DFT results

When an orthorhombic InS(010)/SnSe(111) (Cmcm) junction is calculated with r2SCAN+rVV10, the work of separation is 1.01 J m-2, the d_min (film–substrate) is 2.55 angstrom and the interface dipole is 1.35 eV.
When a cubic LaMg(110)/rhombohedral Bi2Te3(0001) junction is calculated with r2SCAN+rVV10 (remark: this method failed a lab check: work of separation), the work of separation is 1.46 J m-2.
When a cubic SrZrO3(100)/orthorhombic Sr3Sn2O7(100) junction is calculated with r2SCAN+rVV10, the work of separation is 2.83 J m-2, the d_min (film–substrate) is 2.09 angstrom and the interface dipole is 1.05 eV.
We ran r2SCAN+rVV10 on a CaF2-type NiSi2(110)/tetragonal MnIr(112) junction and found that its work of separation is 3.73 J m-2, its d_min (film–substrate) is 2.43 angstrom and its ΔΦ (NiSi2 relative to MnIr) is 0.38 eV.
When an α-Ge3N4(10-10)/rhombohedral MoS2(0001) junction is calculated with r2SCAN+rVV10, the work of separation is 0.55 J m-2, the d_min (film–substrate) is 2.42 angstrom and the interface dipole is 0.84 eV.
We ran r2SCAN+rVV10 on R-3c InF3(01-12) on Pca21 ZrO2(210) and found that its work of separation is 1.42 J m-2, its d_min (film–substrate) is 2.06 angstrom and its interface dipole is 0.18 eV.
When F-43m GaSb(110) on F-43m CuI(110) is calculated with r2SCAN+rVV10, the work of separation is 0.82 J m-2, the closest approach of atoms across the junction is 2.48 angstrom and the interface dipole is 0.03 eV.
When the Ni(111)/LiGaO2(010) interface is calculated with r2SCAN+rVV10 (remark: this method failed a lab check: a work of adhesion's change between two substrates), the work of separation is 1.60 J m-2, the work of adhesion (limited to the metal's work of cohesion) is 1.60 J m-2 and the wetting angle is 111 deg.
When a 3C-Ag(111)/monoclinic Cu2GeS3(010) junction is calculated with r2SCAN+rVV10 (remark: this method failed a lab check: work of separation), the work of separation is 1.22 J m-2.
We ran r2SCAN+rVV10 on the W(110)/NbB(010) interface and found that its work of separation is 5.18 J m-2, its work of adhesion (limited to the metal's work of cohesion) is 5.18 J m-2, its wetting angle is 71 deg and its interlayer distance at the interface is 2.29 angstrom.
We ran r2SCAN+rVV10 on R-3m SrCN2(01-12) on Pmc21 ScAlN2(110) [wurtzite (10-10)] and found that its work of separation is 1.20 J m-2, its d_min (film–substrate) is 1.98 angstrom and its interface dipole is -0.88 eV.
We ran r2SCAN+rVV10 on P4/mbm KAlF4(001) on R-3m Sb2Te2Se(0001) and found that its work of separation is 0.15 J m-2, its d_min (film–substrate) is 3.64 angstrom and its interface dipole is -0.27 eV.